Computed values

Calculations on Y2Ni2Cu3 in C2/m with DFT (r2SCAN) yield a shear modulus G of 35.9 GPa, an elastic modulus of 96.6 GPa, a Poisson ratio of 0.35, a mass density of 7.17 g/cm³, a hydrostatic bulk modulus of 104 GPa and an elastic anisotropy index Aᵁ of 0.72.